Sc$_4$GaAlN$_2$ (P$\bar{6}$m2, No. 187)
functional: DFT (LDA)
DOS within ~0.2 eV of E$_F$: 0.562 states/eV per atom

Ti5Ge3 (P63/mcm), W substituting for Ti (8-fold site), 1 in 20
functional: DFT-r2SCAN
DOS within ~0.4 eV of E$_F$: 0.678 states/eV per atom

hexagonal zinc thioindate (P$\bar{3}$m1, No. 164), Br at the S position (site 1 of 4), 1 in every 24 substituted
functional: DFT (LDA)
calculated energy separation between the highest filled and lowest empty states: 0.000 eV

Cd$_2$SiGePAs$_3$ (P1, No. 1)
functional: rSCAN
mean atomic volume: 23.9 Å³/atom

MgIrRhAl (F$\bar{4}$3m, No. 216), neutral Ir on the Mg site, 32-atom simulation cell, with respect to the elemental phases
functional: MACE-MPA-0 (machine-learned potential)
defect formation energy: 2.10 eV

Sr$_2$Bi$_2$O$_5$ (P2$_1$/m, No. 11), Ge at the Bi position (site 2 of 2), 1 in every 8 substituted
functional: DFT-PBEsol
net spin magnetic moment per cell: 1 μB
largest atomic spin magnetic moment: 0.121 μB

Hf$_5$Fe$_2$Au (I4/mcm, No. 140), neutral Hf-site vacancy (14-fold site), 32-atom simulation cell, with respect to the elemental phases
functional: DFT-HSE06
remark: doubtful: it includes the strain energy of another functional's geometry
defect formation energy: 1.91 eV

RbSbS2 (P-1), (010) surface, 9.2 Å film
functional: vdW-DF-cx
remark: doubtful: it includes the strain energy of another functional's geometry
specific surface energy: 0.40 J/m²

yttrium disulfide (YS$_2$) (C2/m, No. 12), (010) face, d$_{slab}$ = 6.4 Å
functional: DFT-r2SCAN
specific surface energy: 0.81 J/m²

CaPtGe(100) (Imm2, No. 44), d$_{slab}$ = 4.3 Å
functional: DFT-r2SCAN
remark: doubtful
electron work function: 3.11 eV

YSc$_2$N$_3$ (Cmcm, No. 63)
functional: DFT (LDA)
calculated max. energy gap near E$_F$: 0.398 eV
calculated energy separation between the highest filled and lowest empty states: 0.398 eV

Nb$_3$Co (Pm$\bar{3}$n, No. 223), Ir at the Co position, 1 in every 8 substituted
functional: DFT (LDA)
DOS within ~0.4 eV of E$_F$: 1.044 states/eV per atom

CrPd$_3$Au$_2$ (P2/m, No. 10), Pt at the Pd position (next to 6 Au, 2 Cr and 4 Pd), 1 in every 12 substituted
functional: vdW-DF2
remark: doubtful: it includes the strain energy of another functional's geometry
substitution energy E$_{sub}$: 0.12 eV

Sc$_6$CoAg$_2$ (Amm2, No. 38), Y at the Sc position (site 2 of 4), 1 in every 18 substituted
functional: r²SCAN+rVV10
remark: doubtful: the cells may differ in a second way, such as a distortion that only some of them made, so their differences needn't come from the stated change
substitution energy E$_{sub}$: 0.14 eV

IrZnGa4 (I4/mcm), neutral H interstitial, 24-atom cell, from the pure elements
functional: DFT-r2SCAN
defect formation energy: 0.25 eV

Ti$_3$W(001) (Cmcm, No. 63), d$_{slab}$ = 6.6 Å
functional: DFT-r2SCAN
specific surface energy: 2.20 J/m²

Pt12GaSn3 (P4/mmm)
functional: r²SCAN+rVV10+SOC
DOS within ~0.4 eV of E$_F$: 0.367 states/eV per atom

AgNiSO$_4$F (P$\bar{1}$, No. 2), neutral F-site vacancy, 32-atom simulation cell, with respect to the elemental phases
functional: DFT-r2SCAN
defect formation energy: 4.95 eV

Ru$_2$CoAl$_3$(101) (P4/mmm, No. 123), d$_{slab}$ = 11.1 Å
functional: DFT-PBEsol
electron work function: 4.19 eV

V3C (Pnma), (100) surface, 8.2 Å film
functional: SOGGA
electron work function: 3.64 eV

GdLuTi4Ir4 (Cmmm)
functional: DFT-HSE06
mean atomic volume: 19.0 Å³/atom

LaTlSeTe(11$\bar{2}$0) (R3m, No. 160), d$_{slab}$ = 8.9 Å
functional: DFT-r2SCAN
valence band maximum below the vacuum level: 4.65 eV

CaY$_2$O$_4$ (Cmcm, No. 63), Sr at the Y position, 1 in every 8 substituted
functional: r²SCAN+D3(BJ)
substitution energy E$_{sub}$: 4.78 eV

MgFeBi$_2$O$_6$ (R3, No. 146), Sb at the Bi position (site 2 of 2), 1 in every 8 substituted
functional: DFT-r2SCAN
DOS within ~0.4 eV of E$_F$: 0.095 states/eV per atom
spin polarization P close to the Fermi level: 94.64 %
net spin magnetic moment per cell: 18 μB
largest atomic spin magnetic moment: 3.962 μB

Pt$_2$Ni$_5$(001) (C2/m, No. 12), d$_{slab}$ = 11.3 Å
functional: DFT-PBEsol
electron work function: 4.59 eV

zircon-type thulium orthovanadate(100), d$_{slab}$ = 3.5 Å
functional: DFT-HSE06
valence band maximum below the vacuum level: 8.12 eV

Sc2Mn3Al (R-3m), Mg substituting for Sc, 1 in 8
functional: DFT-HSE06
remark: doubtful: the cell isn't fully relaxed
substitution energy E$_{sub}$: 0.71 eV

InAl$_3$As$_3$Sb(010) (Cm, No. 8), d$_{slab}$ = 10.4 Å
functional: HISS
electron affinity: 4.20 eV

InGaTe(11$\bar{2}$0) (P3m1, No. 156), d$_{slab}$ = 4.2 Å
functional: DFT-PBEsol
specific surface energy: 0.36 J/m²

TiRu$_2$Ge(110) (Fm$\bar{3}$m, No. 225), d$_{slab}$ = 6.4 Å
functional: DFT-PBEsol
calculated band gap E$_g$: 0.00 eV

Hf2Pd2Au (Cmcm), (001) surface, 9.7 Å film
functional: optB88-vdW
remark: doubtful: it includes the strain energy of another functional's geometry
specific surface energy: 1.80 J/m²

BiIn$_3$S$_6$(010) (P2$_1$/m, No. 11), d$_{slab}$ = 3.9 Å
functional: PET-OMat-S+D3(BJ) (machine-learned potential)
specific surface energy: 0.42 J/m²